compound  space group  method  static dielectric constant
trigonal La<sub>2</sub>NSeF  P3m1, #156  DFT-r2SCAN  17